First-principles data

r²SCAN gives Y2Fe17C3 [R-3m] a bulk modulus B0 of 154 GPa. r²SCAN predicts that TiV2B2 [P4/mbm, #127] has a bulk modulus B0 of 234 GPa. r²SCAN gives Ni8RhSe8 [Fm-3m, #225] a bulk modulus B0 of 106 GPa. r²SCAN gives Ti2Ga3 [P4/m, #83] a bulk modulus B0 of 119 GPa. r2SCAN+rVV10 predicts that VWSe2S2 [P-6m2, #187] has a bulk modulus B0 of 52 GPa. r²SCAN gives TaNbVRu [P4mm] a bulk modulus B0 of 231 GPa. r²SCAN gives Sr2Ir3Sn [R-3m, #166] a bulk modulus B0 of 127 GPa. r²SCAN gives V4CoIr3 [I4/mmm, #139] a bulk modulus B0 of 249 GPa. r2SCAN+U predicts that Mg3Ni3PdO8 [R-3m, #166] has a bulk modulus B0 of 162 GPa. r²SCAN predicts that Y3Au2In [P4/mmm, #123] has a bulk modulus B0 of 81 GPa. r2SCAN+U predicts that CaV2O4 [Fddd, #70] has a bulk modulus B0 of 114 GPa. r2SCAN+rVV10 predicts that Y2GeTe4 [C2/m, #12] has a bulk modulus B0 of 38 GPa. r²SCAN gives Fe5IrPt2 [I4/mmm] a bulk modulus B0 of 211 GPa. r²SCAN predicts that BaSn(OH)6 [P21/c, #14] has a bulk modulus B0 of 44 GPa. r²SCAN gives Ba2Zn(PO4)2 [C2/m, #12] a bulk modulus B0 of 67 GPa. r2SCAN+U predicts that CaMnO2 [R-3m] has a bulk modulus B0 of 136 GPa. r²SCAN predicts that LiNbO3 [Pnma] has a bulk modulus B0 of 116 GPa. Experiment gives LiNbO3 (R3c) a bulk modulus of 112 GPa. r²SCAN gives Y6ZnSe5 [C2/m] a bulk modulus B0 of 73 GPa. r²SCAN predicts that Sc3Si [Pnma, #62] has a bulk modulus B0 of 76 GPa. r²SCAN gives Sr2MgGa2As4 [C2/m, #12] a bulk modulus B0 of 50 GPa. r²SCAN gives Cu2MgV2O8 [P21/c, #14] a bulk modulus B0 of 101 GPa. r2SCAN+U predicts that Na2CrH2F8 [C2/m] has a bulk modulus B0 of 37 GPa. r²SCAN gives Ba2InZrO6 [Fm-3m] a bulk modulus B0 of 130 GPa. r²SCAN predicts that CuVS2 [P63/mmc] has a bulk modulus B0 of 77 GPa. r²SCAN predicts that Cs2Li2TiO4 [P-1, #2] has a bulk modulus B0 of 40 GPa. r²SCAN gives ZrCoIrGa [F-43m, #216] a bulk modulus B0 of 188 GPa. r²SCAN predicts that Na3B5O9·H2O [Pca21] has a bulk modulus B0 of 72 GPa. r²SCAN gives Li3Sr2NbN4 [Pnnm, #58] a bulk modulus B0 of 92 GPa. r²SCAN gives CuZn2WO6 [P1, #1] a bulk modulus B0 of 108 GPa. r²SCAN predicts that CaMnRhP2 [I-4m2] has a bulk modulus B0 of 107 GPa. r²SCAN predicts that Zr3Ti2Ga3 [P63/mcm] has a bulk modulus B0 of 118 GPa. r²SCAN predicts that YbIn2 [P63/mmc, #194] has a bulk modulus B0 of 50 GPa.